First-principles data

Formula & Symmetry & System & Method & Remark & Result \\
\hline
H/Ge(110) surface, H-covered everywhere but the reaction site & - & reaction SiF4(g) → SiF3* + F* (dissociative adsorption) at two bonded surface atoms (bare Ge and bare Ge), A = 1.36 nm² per surface cell & r²SCAN+rVV10 & - & zero-point vibrational contribution to the activation energy out of the adsorbed precursor state -0.01 eV; ZPE correction to the transition state energy, referenced to the separated reactants 0.00 eV; ΔZPE_ads before reaction 0.01 eV; ZPE(product) − ZPE(separated reactants) 0.00 eV \\
polar orthorhombic (Pca21) ZrO2 with N on 1.56% of the anion sites and H on 1.56% of the anion sites & - & stress-free, Zr32O62NH cell, uniform polarization reversal with the polar and spacer layers swapping roles & r²SCAN+rVV10 & - & volume per cation at the transition state 34.04 Å3; computed energy band gap (at the transition state) 3.95 eV \\
the reaction CH3C* → CH2C* + H* on Rh(100) & - & - & optB88-vdW//rev-vdW-DF2 & not checked against measurements & ΔE_rxn (species adsorbed separately) 0.19 eV \\
amorphous In-Zn-O with In:Zn = 5:1 & - & O atom (bonded to 3 In and 1 Zn; 3.68 Å from the defect) at interstitial H (charge -1; as a hydroxyl; nearest metals In at 2.6 Å, In at 2.8 Å, In at 2.8 Å, In at 2.8 Å and In at 2.8 Å) & r2SCAN & not checked against measurements; a learned potential made the glass; it may ionize in a larger cell; metals trap two of the electrons, and in HSE06 such forms are almost never as stable as charge +1; includes a lasting rearrangement of the glass; without the cell's charged background, about 0.2 eV higher per unit of positive charge; with the core hole its sign may differ & initial-state O 1s core-level shift (CLS) from the mean O binding energy in the defect-free film -0.01 eV; initial-state contribution to the O 1s binding energy shift, referenced to the same atom with no defect present -0.15 eV \\
SiH₂I₂ + CH₃CH(CH₃)OH → SiH₂IOCH(CH₃)₂ + HI (gas-phase protonolysis) & - & - & transition-state theory with Eckart tunneling on ωB97M-V//ωB97X-D3(BJ) & this method missed its lab check on rates & log₁₀ reaction probability per collision (100 °C, high-pressure limit) -8.3; log₁₀ reaction probability per collision (200 °C, high-pressure limit) -7.9; log₁₀ reaction probability per collision (300 °C, high-pressure limit) -7.6; log₁₀ reaction probability per collision (400 °C, high-pressure limit) -7.4 \\
polar orthorhombic (Pca21) Hf₀.₅Zr₀.₅O₂ with La on 6.25% of the cation sites and W on 3.12% of the cation sites & - & σ = 0, single SQS configuration, Zr₁₅Hf₁₄La₂WO₆₄ & HSE06 & not checked against measurements & tr(ε∞)/3 4.58 \\
cubic Y2O3 & Ia-3 & N on O's site next to Si on Y's site, charge +3, spin 1/2, on the Y site with 6 O at a mean 2.28 Å, about C1 symmetry, nucleus: Si with 3 O at 1.64 to 1.66 Å and 1 N at 1.81 Å, part of the defect, 1.81 Å from the atom with the most spin & HSE06 & - & net unpaired spin inside the atomic Voronoi polyhedron 0.002 electrons; net s-electron spin within the atom's projector augmented-wave sphere -0.003 electrons; p-orbital spin population in the atom's PAW sphere -0.006 electrons; d-orbital spin population in the atom's PAW sphere 0.003 electrons \\
MgO & Fm-3m & Ga on Mg's site next to Sc on Mg's site, charge -1, spin 1/2, about C2v symmetry, nucleus: Ga with 6 O at 2.19 to 2.44 Å, part of the defect, 2.71 Å from the atom with the most spin & PBEsol on HSE06 geometries & not a gapped ground state in this method & ⁶⁹Ga quadrupolar coupling constant CQ -12.4 MHz; net unpaired spin inside the atomic Voronoi polyhedron 0.037 electrons \\
amorphous In-Ga-O with In:Ga = 3:1 & - & O atom (bonded to 3 In and 1 Ga; to 2 In and 1 Ga without the defect; 2.95 Å from the defect) at an O vacancy holding one H (charge -1; as H on metal; the missing O was bonded to 3 In and 1 Ga; nearest metals Ga at 1.7 Å, In at 1.9 Å, In at 2.4 Å, In at 2.5 Å and In at 3.6 Å) & LAK on r²SCAN geometries & such values missed their lab check; a learned potential made the glass; it may ionize in a larger cell; metals trap two of the electrons, and in HSE06 such forms are almost never as stable as charge +1; the sign means little, as η is near 1 & ¹⁷O NMR quadrupolar coupling parameter C_Q -3.60 MHz \\
inward O diffusion at Ru(101̄0) & - & 10.1 at./nm² of adsorbed O (7 per simulation cell), surface-to-subsurface migration of the weakest-bound atom between its most stable sites, final depth up to 2.15 Å, others as surface spectators & RPBE on rescaled rev-vdW-DF2 geometries & not checked against measurements; a lower route may have been missed; the saddle leads to a state with another adatom moved & overall classical barrier height (ZPE excluded) 2.79 eV \\
tetragonal TaTiN₂ & I4₁/amd, no. 141 & vacancy-assisted Ga migration, ordered compound, not a random alloy, X_N–V_N pair (X = migrating atom) & RPBE on r²SCAN geometries & the same calculation in r2SCAN missed its lab check; diffusion in real samples may be far faster & activation energy for diffusion including the vacancy formation energy relative to N₂ 3.51 eV \\
amorphous In-Ga-Zn oxide (In:Ga:Zn = 1:1:2) & - & O atom (bonded to 1 In, 1 Ga and 1 Zn; 2.96 Å from the defect) at an O vacancy holding one H (charge +1; as H on metal; the missing O was bonded to 1 Ga and 2 Zn; nearest metals Ga at 1.9 Å, Zn at 1.9 Å, Zn at 2.5 Å, Ga at 3.3 Å and Zn at 3.4 Å) & r2SCAN & such values missed their lab check; a learned potential made the glass & ¹⁷O NMR quadrupolar coupling parameter C_Q 4.28 MHz; quadrupole asymmetry parameter η 0.37 \\
orthorhombic nickel monogermanide & Pnma, no. 62 & MnP-type, b < a < c, (010)[001] shear, all other stress components relaxed & r2SCAN & - & Cauchy shear stress τ under 10.5% shear deformation 4.91 GPa \\
hydroxylated monoclinic HfO₂(1̄11) surface (2.3 terminal OH/nm², 2.3 bridging OH/nm²) & - & adsorbed product of the step O-Zr(C5H5)(NMe2)2* + H2O → O-Zr(C5H5)(NMe2)(OH)* + HNMe2 (earlier: ZrCp(NMe2)3 binds at O-H and loses NMe2 as HNMe2), at a coverage of 0.76/nm² & r²SCAN on r²SCAN+rVV10 geometries & the product may have lower forms & adsorbate-induced VL shift vs. the surface before adsorption -0.57 eV \\
zinc-blende ZnS & F4̄3m, no. 216 & Oᵢ center & G0W0@r²SCAN + r²SCAN relaxation energies & a lower state may be missing; the host's gap may be too narrow; not converged with the cell's size; not checked against measurements & transition level ε(+/0) measured from the VBM 0.33 eV \\
Ga on W's site in amorphous W50Si20N30 & - & mean over sites & PBEsol on r²SCAN geometries & not checked against measurements; a learned potential made the glass; only 2 sites gave a value; sites were chosen for an easy hop of the host's atom & vacancy exchange barrier with a neighboring W vacancy 0.48 eV \\
bare (110)-oriented Mo & - & band of the Si-Cl stretch of Cl bonded to Si (mixed with the symmetric Mo-Si stretch of Si bonded to Cl and three Mo; one mode per cell) at the reacting site before the step SiH2Cl* → SiH2* + Cl* (earlier: SiH2Cl2 dissociates at its bond to Cl), in-plane cell area of 1.1 nm² & rev-vdW-DF2 & - & mean internuclear distance r of the bonds taking part in the stretch 2.073 angstrom \\
4H-SiC & P63mc & Ga on Si's site next to P on Si's site, in its lowest form at each charge & DD-r²SCAN & not checked against measurements & relaxation volume of the defect with charge 0 1.5 Å3; slope of the defect formation energy versus biaxial strain in the (001) plane (tensile positive) for charge state 0 -40 meV/%; lowest slope of formation energy vs. tensile strain among defect orientations, uniaxial stress along [100], charge 0 -18 meV/%; highest slope of formation energy vs. tensile strain among defect orientations, uniaxial stress along [100], charge 0 -15 meV/% \\
corundum (aluminum(III) oxide) & - & (Ge_Al–Mg_Al) defect complex, charge -1, spin 1/2, about C3 symmetry, nucleus: Ge with 6 O at 2.02 to 2.04 Å, part of the defect and with the most spin & PBEsol on HSE06 geometries & this charge is never the stable one; the isotropic part lacks core polarization & isotropic hyperfine coupling A_iso of the ⁷³Ge nucleus -1438 MHz; ⁷³Ge anisotropic hf coupling A_aniso (A∥ = A_iso + 2A_aniso) -1.61 MHz \\
the third transition state in the aqueous cleavage of the In-P bond of In(OH)2(H2O)-PH2 (a cluster model of InP) by HF & - & 4 further explicit waters, etchant at 1 mol/L, a path on which the metal first binds the new group; at this point: In-P breaks & B3LYP-D4/C-PCM & - & interatomic distance r(In-P) for the bond to the departing group 3.693 angstrom; absolute value of the imaginary frequency 64 cm⁻¹ \\
gaseous C4N4S4Si (SMILES S=C=N[Si](N=C=S)(N=C=S)N=C=S) & - & from the crystal structure (I41/a, Z = 8, primitive cell) & rev-vdW-DF2 & - & magnitude of the molecular dipole 0.00 D; harmonic frequency of the softest vibrational mode 9 cm⁻¹; mean Si-N bond length 1.687 angstrom \\
gaseous Sc(allyl)3 & - & name: tris(allyl)scandium & ωB97X-D3(BJ) & - & zero-point vibrational energy (ZPVE) 5.680 eV \\
hexagonal titanium carbosilicide & P6₃/mmc, no. 194 & vacancy-assisted Na migration, replacing silicon, with a silicon-site vacancy as its partner & RPBE on r²SCAN geometries & not checked against measurements; activation energies built on it missed their lab check & migration barrier within the (001) plane 0.82 eV; E_saddle,max (solute hops) − E_min (solute–vacancy pair) 0.69 eV \\
amorphous phase of In-Ga-Zn-O with 2:1:3 cation stoichiometry & - & O atom (bonded to 3 In and 1 Zn; 3.84 Å from the defect) at interstitial H (charge -1; as H on metal; nearest metals Zn at 1.7 Å, Zn at 1.9 Å, Zn at 2.5 Å, Zn at 2.8 Å and Zn at 3.1 Å) & r2SCAN & not checked against measurements; a learned potential made the glass; usually not the lowest form at this charge; includes a lasting rearrangement of the glass; without the cell's charged background, about 0.2 eV higher per unit of positive charge; with the core hole its sign may differ & initial-state O 1s core-level shift (CLS) from the mean O binding energy in the defect-free film -0.35 eV; initial-state contribution to the O 1s binding energy shift, referenced to the same atom with no defect present -0.16 eV \\
cubic AlOs & Pm3̄m, no. 221 & unsupported 0.45-nm-thick nanosheet with (100) faces, made, 3 atomic layers, Al-terminated on both sides, T = 300 K, transport along [010] & PBEsol on rescaled r²SCAN geometries & not checked against measurements; the relaxation wasn't fully converged & conductance per unit width in the ballistic limit 3.72 G₀/nm; G_ballistic/A 0.641 ×10¹⁵ S/m²; specific ballistic conductance (G/A) divided by its bulk value 0.507; fraction of bulk conductivity at the same constant scattering time 0.308; G↑/(G↑ + G↓) in the ballistic limit (↑ = majority spin) 70 % \\
Si₂N₂O glass & - & reaction Si-N + CH3OH → Si-OCH3 + H-N of one molecule with one Si-N bond, avg. over 3 typical bond sites & PBE0-D3(BJ) on r²SCAN+rVV10 geometries & barely checked against measurements; a learned potential made the glass; probably about 0.2 eV too low, to judge by coupled cluster on molecules; at some sites the attacked bond doesn't fully break & reaction barrier measured from the free molecule and the empty glass 3.00 eV \\
amorphous InGaZnO₄ quenched at 3 K/ps & - & O atom (of a hydroxyl; neighbours Ga at 1.94 Å (which has 5 O), In at 2.29 Å (6 O), In at 2.62 Å (6 O); H at 0.972 Å; 0.97 Å from the defect) at interstitial H (charge +1; as a hydroxyl; nearest metals Ga at 2.5 Å, In at 2.7 Å, Ga at 2.9 Å, In at 3.1 Å and Zn at 3.1 Å) & r2SCAN & not checked against measurements; a learned potential made the glass; without the cell's charged background, about 0.2 eV higher per unit of positive charge; with the core hole its sign may differ & initial-state O 1s core-level shift (CLS) from the mean O binding energy in the defect-free film 0.63 eV; initial-state contribution to the O 1s binding energy shift, referenced to the same atom with no defect present 1.49 eV \\
the reaction SiH2OCH(CH3)2* → CH3CH(CH3)O* + SiH2* on Si/Ti-terminated Ti5Si3(0001) & - & - & optB88-vdW//rev-vdW-DF2 & the same calculation in rev-vdW-DF2 missed its lab check; the program warned about an electronic state; the barrier may be too low, as DFT didn't follow the whole path & Ea from the adsorbed reactant 0.49 eV \\
BN & F-43m & O on N's site next to Si on B's site, charge +1, spin 1/2, about Cs symmetry, nucleus: Si with 1 O at 1.66 Å and 3 N at 1.69 to 1.75 Å, part of the defect, 2.54 Å from the atom with the most spin & HSE06 & this charge is never the stable one & net unpaired spin inside the atomic Voronoi polyhedron 0.163 electrons; net s-electron spin within the atom's projector augmented-wave sphere 0.013 electrons; p-orbital spin population in the atom's PAW sphere 0.049 electrons; d-orbital spin population in the atom's PAW sphere 0.026 electrons \\
alpha-quartz silicon(IV) oxide & - & (Ga_Si–Liᵢ) defect complex, charge 0, atom: Ga with 4 O at 1.78 to 1.86 Å, part of the defect & HSE06 ΔSCF on r²SCAN geometries & such values missed their lab check, which had only other elements & Ga 2p binding energy minus that of gallium substituting for silicon in charge state -1 1.38 eV \\
parallel CdI₂-type ZnBr₂ bilayer, AbC BcA stacking (sites lettered from the bottom, anions in capitals) & - & stacking listed bottom to top, anions in uppercase & rev-vdW-DF2 & not checked against measurements & Ev vs. top-surface vacuum level -7.123 eV; conduction-band minimum (CBM) measured from the upper-surface vacuum level -3.953 eV \\
the aqueous cleavage of the Si-Ge bond of Si(OH)2F-GeH3 (a cluster model of SiGe) by F⁻ & - & 3 further explicit waters, etchant at 1 mol/L, associative path & ωB97M-V/SMD//B3LYP-D4 & this method missed its lab check & relative Gibbs energy of the post-reaction complex (25 °C, separated reactants as zero) -97.0 kJ/mol \\